Computed values

DFT (PBEsol) predicts that 1L-GeS in the SnS-type phase (biaxial strain: -1%, polarization reversal: uniform, lattice: fixed) (remark: not checked against measurements) has a polarization switching barrier of 76.40 meV per 4-atom cell.